Computed values

Ru at the Σ9 (114)[1-10] symmetric tilt grain boundary in bcc W (1.17 solute atoms per nm²) was studied in DFT (PBEsol) (remark: the same calculation in r2SCAN missed its lab check), where its solute segregation energy from its most stable site in bulk W to the most favourable segregation site (negative for exothermic segregation) equals -1.42 eV.